Calculated properties

baddeleyite-type hafnia, As(Hf) center, net spin 0 μB at charge -3 and 1 μB at charge -4
functional: HISS
remark: one charge is never the lowest (negative U); the same atoms are lower as another defect; a lower electronic state was found; it has rearranged away from the named sites; one vibration describes it poorly; the host also self-traps holes; such values missed their lab check
emission FWHM at 0 K for hole capture in charge state -4: 0.40 eV